DFT results

| Crystal | Symmetry | Method | Result |
|---|---|---|---|
| rocksalt-derived Mg2NbN3 | C2/m | r2SCAN shifted to the HSE06 gap | refractive index at 589 nm nearly normal to the ab plane 2.93; n (E ∥ b, λ = 589 nm) 3.19; index of refraction at 6° to the a-axis for a wavelength of 589 nm 3.21 |
| orthorhombic potassium magnesium sulfide (K2MgS2) | Ibam | r2SCAN+rVV10 shifted to the HSE06 gap | n (E ∥ a, λ = 589 nm) 1.90; n (E ∥ b, λ = 589 nm) 1.88; refractive index for 589 nm light polarised parallel to the c-axis 1.91 |
| monoclinic sodium iron uranium nitride (NaFeUN3) | P21/m | r2SCAN shifted to the HSE06 gap | index of refraction at 28° to the a-axis for a wavelength of 589 nm 2.06; RI at 589 nm (40° from the c axis) 3.01; n (E ∥ b, λ = 589 nm) 3.19 |
| triclinic C6H11AlCl2O | P-1 | r2SCAN+rVV10 shifted to the HSE06 gap | refractive index at 589 nm in a direction 49° from the b axis 1.61; refractive index for 589 nm light polarised parallel to the c-axis 1.62; index of refraction at 41° to the a-axis for a wavelength of 589 nm 1.63 |